{"compound": "Co6Ge3TiZr2", "space_group": "Immm, #71", "method": "GGA-PBEsol", "net magnetization [μB per atom]": 0.50}